Simulation summary

Ti-Mn-Pd compound Ti2MnPd9 (P4/mmm), neutral Mn vacancy, vs. pure elements, 48 atoms/cell by r2SCAN meta-GGA (remark: doubtful: it includes the strain energy of another functional's geometry) → E_form 2.53 eV
potassium copper hydride KCuH2 (I-42d), neutral K vacancy, vs. pure elements, 32 atoms/cell by DFT (PBEsol) → E_form 1.26 eV
Pt-In-Bi compound Pt5InBi (P4/mmm), neutral In vacancy, vs. pure elements, 28 atoms/cell by OFR2 (remark: doubtful: it includes the strain energy of another functional's geometry) → E_form 2.67 eV
Ba-Ir-Pt-Ga compound BaIrPtGa2 (P4/nmm), neutral Ga vacancy (5-fold site), vs. pure elements, 30 atoms/cell by r2SCAN meta-GGA → E_form 2.82 eV
Ba2GaBi5 (I4mm), neutral Ba vacancy, 32-atom cell, from the pure elements by DFT-LDA (remark: doubtful: it includes the strain energy of another functional's geometry) → E_form 3.23 eV
PbZr2C MAX phase, neutral Pb vacancy, vs. pure elements, 32 atoms/cell by HSE06 hybrid DFT (remark: doubtful: it includes the strain energy of another functional's geometry) → E_form 2.09 eV
Ga6P2As3Sb (Pmm2), neutral Ga vacancy (site 3 of 4), vs. pure elements, 24 atoms/cell by TM (remark: doubtful: it includes the strain energy of another functional's geometry) → E_form 3.30 eV
hafnium titanium tin sulfide HfTi2SnS8 (P3m1), neutral interstitial O atom, vs. pure elements, 36 atoms/cell by MACE-MPA-0+D3(BJ) (machine-learned potential) (remark: doubtful) → E_form -1.12 eV
Cr-Ir compound CrIr2 (P-62m), neutral Ir vacancy (12-fold site), chromium-rich, 27 atoms/cell by r²SCAN+rVV10 → E_form 2.20 eV
Ag-Cu compound Ag6Cu (I4/mmm), neutral Cu on the Ag site (site 2 of 3), copper-rich, 35 atoms/cell by r²SCAN+D3(BJ) → E_form 0.48 eV
Mg2Cd3S5 (R3m), neutral S vacancy (site 5 of 5), 30-atom cell, from the pure elements by PET-OMat-S (machine-learned potential) → E_form 3.63 eV
GaBP2 (P3m1), neutral Ga vacancy (site 2 of 2), 32-atom cell, from the pure elements by r2SCAN meta-GGA (remark: doubtful) → E_form 2.19 eV
Ga3PAs2 (Pm), neutral As vacancy (site 1 of 4), vs. pure elements, 24 atoms/cell by PET-MAD-S 1.6 (machine-learned potential) → E_form 3.50 eV
bismuth sulfide Bi5S7 (C2/m), neutral S vacancy (site 2 of 4), sulfur-rich, 36 atoms/cell by DFT (PBEsol) → E_form 0.92 eV
lithium arsenide LiAs (P2_1/c), neutral interstitial H atom, lithium-rich, 32 atoms/cell by PET-OMat-S (machine-learned potential) → E_form 0.62 eV
ordered Hf0.5Zr0.5Ge (R-3m), neutral Zr vacancy, vs. pure elements, 28 atoms/cell by vdW-DF3-opt1 (remark: doubtful: it includes the strain energy of another functional's geometry) → E_form 4.42 eV